Computed values

* Ge3NiSr (No. 107): r²SCAN+rVV10 volume 19 Å³/atom
* As8Ga9N (No. 157), neutral arsenic monovacancy (site 1 of 3), relative to the pure elements, supercell of 36 atoms: optPBE-vdW (remark: doubtful: it includes the strain energy of another functional's geometry) defect formation energy 2.2 eV
* FeGeTa (010) (No. 62), 5.7-Å-thick slab: r2SCAN density of states within about 0.2 eV of the Fermi level 0.649 states/eV per atom
* Mo2Sb3 (C2/m): PBEsol energy of formation 0.0 eV/atom
* HgS3SeZn3 (11-20) (No. 160), 3.9-Å-thick slab: r2SCAN surface energy 0.3 J/m2
* Cu4PdPt5 (110) (No. 123), 7.7-Å-thick slab: HISS work function 5.2 eV
* ordered AlP0.2Sb0.8 (No. 8), arsenic incorporated on the phosphorus sublattice, 1 out of 5: r2SCAN substitution energy 0.1 eV
* Ca2AgGa3Ge4 (C222), Li substituting for Ga (4-fold site), 1 in 9: PBEsol (remark: doubtful: the k-mesh, or the interpolation on it, may be too coarse) lattice constant a 6.325 Å, lattice constant b 6.183 Å, lattice constant c 10.33 Å
* AsBiCa2 (No. 123): r²SCAN+SOC calculated band gap 0.0 eV
* Zr2PtGa3 (P63/mmc), neutral Zr vacancy, 36-atom cell: HSE06 density of states within about 0.4 eV of the Fermi level 0.551 states/eV per atom
* Hf4TiS4Se6 (P3m1), neutral Se vacancy (site 2 of 6), 45-atom cell, from the pure elements: r²SCAN+D3(BJ) defect formation energy 4.0 eV
* FePS (P21/c), Si substituting for P, 25% Si: LDA (remark: doubtful) net spin moment of the cell 0.477 μB, largest spin moment on one atom 0.230 μB
* Al2CMo3 (No. 213), indium incorporated on the aluminum sublattice, 1 out of 8: PET-MAD-S 1.6 (machine-learned potential) substitution energy 1.5 eV
* AlN6Sc4Y (100) (No. 12), 14.2-Å-thick slab: mTASK electron affinity 1.4 eV
* BiSSc2 (No. 12): PET-MAD-S 1.6 (machine-learned potential) volume 22 Å³/atom
* MoSTe (No. 44), atomically thin sheet, 1-layer: optB88-vdW ionization energy 5.3 eV
* CSi7 (100) (No. 12), 7.5-Å-thick slab: MS-B86bl (remark: doubtful: it includes the strain energy of another functional's geometry) surface energy -0.2 J/m2
* PtPd3 (P-6m2), (11-20) surface, 8.2 Å film: PBEsol (remark: doubtful) density of states within about 0.2 eV of the Fermi level 2.197 states/eV per atom
* Zr10Ga3Bi3 (P-62m), neutral Bi-on-Zr antisite (next to 3 Bi, 2 Ga and 10 Zr), 32-atom cell: r²SCAN+D3(BJ)-ATM+SOC density of states within about 0.4 eV of the Fermi level 0.638 states/eV per atom
* zinc metasilicate (11-20) (No. 160), 6.3-Å-thick slab: HSE06 calculated smallest direct gap 4.670 eV
* O4TiW (110) (No. 109), 9.5-Å-thick slab: PBEsol surface energy 1.0 J/m2
* Pb6S2SeTe3 (010) (No. 12), 13.2-Å-thick slab: r2SCAN ionization energy 4.8 eV
* La5As4S (I4/mmm): r²SCAN+D4 density of states within about 0.2 eV of the Fermi level 0.235 states/eV per atom
* MoSi2-type Au2Al (I4/mmm), Fe substituting for Al, 1 in 9: r2SCAN density of states within about 0.4 eV of the Fermi level 0.252 states/eV per atom, spin polarisation near the Fermi level -7.92 %, net spin moment of the cell 3.694 μB, largest spin moment on one atom 3.375 μB